Calculated properties

* amorphous InGaZnO4 (a-InGaZnO4), Zn atom (bonded to 4 O; 3.96 Å from the defect) at an O vacancy (charge +2; the missing O was bonded to 2 In and 1 Zn; nearest metals In at 2.0 Å, In at 2.1 Å, Zn at 2.8 Å, Zn at 3.5 Å and Ga at 3.6 Å): DFT (r2SCAN) (remark: not checked against measurements; a learned potential made the glass; includes a lasting rearrangement of the glass; without the cell's charged background, about 0.2 eV higher per unit of positive charge; with the core hole its sign may differ) Zn 1s binding energy shift in the initial-state approximation, relative to the Zn mean in the pristine film 0.12 eV, initial-state chemical shift of the Zn 1s XPS binding energy from the same atom's defect-free value 0.10 eV
* bare (-111)-oriented monoclinic HfO2 surface, ordered monolayer of the phosphonic acid C12H11O3P (R-PO(OH)2 → RPO3H* + H*, R = biphenyl-4-yl, H* on a surface anion): optB88-vdW on rev-vdW-DF2 geometries (remark: not checked against measurements; a small difference, which magnifies errors; at one density or more, a proton has passed between the heads, so the equation gives their average form) energy change per molecule added on taking the packing density from 2.29 to 4.58 per nm² (negative if energy is released) -2.8 eV
* OH-terminated amorphous SiO2 (4.1 OH nm⁻²), C atom (in C6H20AlN3; bonded to 3 H and N; C-N 1.45 Å; one of 2 alike) of reacted Al(NMe2)3 (turned into C6H20AlN3 (with H2 from the slab, on O)), surface coverage 0.69 nm⁻²: HSE06 ΔSCF on r²SCAN+rVV10 geometries (remark: its lab check passed, but had no case like this; one small patch, and a learned potential made the glass; the surface is metastable, as it has a lower form; other products may be lower) carbon 1s ionisation energy referred to the adsorbate-free surface's vacuum level after calibration against a single measured line 291.11 eV
* dangling bond on an O atom bonded to three Hf, near the interface between amorphous HfO2 and 1L MoS2, 1.5 Å into the a-HfO2 from interface 2: HSE06+D3(BJ) (remark: one site in one model; shallow levels aren't counted; the defect moves or rebonds away from this site) most stable charge state for E_F at the valence band maximum of monolayer MoS2 1 e, equilibrium charge state (E_F at the 1L-MoS2 CBM) -1 e
* gas-phase dissociative ionization e⁻ + MnCpF → MnF + Cp⁺ + 2 e⁻: ωB97M-V//ωB97X-D3(BJ) (remark: not checked against measurements) thermochemical threshold at 0 K 11.67 eV
* BN [F-43m], C on B's site: DD-RSH-CAM (remark: this method missed its lab check) trap level E_t − E_v (+1/-1) 5.65 eV, trap depth E_c − E_t (+1/-1) 0.90 eV
* hydroxylated monoclinic ZrO2(-111) with 4.5 bridging OH nm⁻², reaction Mo(PhEt)2 → Mo(PhEt)* + PhEt (Mo(PhEt)2 = bis(ethylbenzene)molybdenum), 1.33 nm² of surface per supercell: rev-vdW-DF2//r²SCAN+rVV10 (remark: r2SCAN+rVV10 missed its lab check on barriers; a higher saddle may lie on the way; a lower path may exist) activation energy from the adsorbed state 1.83 eV, transition-state level, with the zero of energy at the separated reactants 0.92 eV
* normal Al-O bond near the interface of a-Al2O3 on a-InGaZnO4, 0.3 Å into the amorphous InGaZnO4 from interface 1, total charge 0, reaction: among the atoms of Al-O + H2, a step that breaks In-O, Zn-O, Zn-O and H-H and forms Zn-O, Zn-H, Zn-O and O-H: r²SCAN + harmonic transition-state theory (remark: one path at one site in one model; a more direct path may be much lower; only H's modes are counted; no tunnelling; not checked against measurements) k_H/k_D for the forward reaction at 125 °C 2.3, k_H/k_D for the forward reaction at 400 °C 2.1, reverse-rate isotope ratio, H over D, at T = 125 °C 3.0, reverse-rate isotope ratio, H over D, at T = 400 °C 2.1
* pristine Cu(111), reaction RuO4 → RuO3* + O* at a full inhibitor layer of 3-hexyne (bound by hexyne → C6H9* + ½ H2; 2.7 per nm²), A = 1.48 nm², P = 10 Pa: transition-state theory on r²SCAN+rVV10 (remark: not checked against measurements; the inhibitors move aside, over an unknown barrier; with estimated vibrations) E_a(from adsorbed state, 250 °C) in the Arrhenius rate law 0.56 eV, log10 of the prefactor of the reaction from the adsorbed state in s⁻¹ at 250 °C 13.2, log10 of the forward rate constant from the adsorbed state (s⁻¹) at 250 °C 7.8, log10 of the backward rate constant (s⁻¹) at 250 °C 10.4, log10 of the forward rate per site in s⁻¹ at 250 °C, ignoring the reverse reaction 4.3
* Si(111) with a single hydrogen atom chemisorbed on each first-layer silicon atom, etch step (*Si)SiH(OH)2 + HF(g) → *SiH + SiHF(OH)2(g) (HF breaking the last Si-Si back bond), simulation box with 1.15 nm² in-plane area: HSE06-D3(BJ)//r²SCAN+rVV10 (remark: its k-points omit Γ, so the gap may be too wide) vacuum-aligned lowest unoccupied level of the product slab, free of gaseous products -3.43 eV
* polar Pca2₁ phase of ZrO2 with 6.25 cat.% Ce, Zr30Ce2O64 SQS (one configuration), (111) film, in-plane strain -1% biaxial, single domain, long axis labelled 1, polarization axis labelled 3 with its sense taken from the fluorite parent: r²SCAN+rVV10 e33^clamped-ion 0.66 C/m2, internal-strain term of e33 -2.60 C/m2, clamped-ion elastic stiffness constant c33 426 GPa
* silyl-transfer reaction Ti(CH3)Cl3 + SiH4 → Ti(SiH3)(CH3)Cl2 + HCl in the gas phase: ωB97M-V//ωB97X-D3(BJ) (remark: not checked against measurements) 298 K reaction enthalpy 179.0 kJ mol⁻¹, Δ_rG(100 °C, 1 bar) 169.0 kJ mol⁻¹, Δ_rG(200 °C, 1 bar) 166.8 kJ mol⁻¹, Δ_rG(300 °C, 1 bar) 164.6 kJ mol⁻¹, Δ_rG(400 °C, 1 bar) 162.4 kJ mol⁻¹
* ZB GaAs, Cr_Ga: r²SCAN with HSE06 band edges (remark: this method missed its lab check on levels) zero-phonon energy for hole capture at a centre of charge -1 0.81 eV, Franck-Condon shift d_FC for capture of a hole by a center of charge -1 0.12 eV, avg. phonon energy (h⁺ capture at q = -1) 22 meV, Huang–Rhys factor S (lower bound, hole capture, q = -1) 5.5, classical barrier for nonradiative hole capture in charge state -1 0.97 eV, emission FWHM at room temperature for hole capture in charge state -1 0.19 eV
* TaC [Fm-3m], Li migration by the vacancy mechanism, on Ta's site, paired with a vacancy of Ta: DFT (r2SCAN) Bader charge on Li at the saddle point 0.86 e, μ(Li) at the transition state 0.0 Bohr magnetons, defect relaxation volume in the saddle-point configuration 2.4 Å3, minimum Li-C distance at the transition state 2.02 Å, minimum Li-Ta distance at the transition state 2.54 Å
* reaction cyclo[CH2CH2CH2CH2CH]* → cyclo[CH2CH2CH2CHCH]* + H* on Si-terminated NiSi2(111): r²SCAN+rVV10//rev-vdW-DF2 (remark: the same calculation in rev-vdW-DF2 missed its lab check) barrier height from the adsorbed reactant to the transition state 1.64 eV
* N on O's site in amorphous In-Ga-Zn oxide (In:Ga:Zn = 2:3:1), at an O site originally bonded to Ga at 1.85 Å, Ga at 2.02 Å, In at 2.09 Å: DFT (r2SCAN) (remark: a learned potential made the glass; not checked against measurements, and a related check on crystals missed; a single hole may be bound too weakly; one site in one model) trap depth E_c − E_t (+1/0) 0.39 eV, trap level E_t − E_v (+1/0) 1.20 eV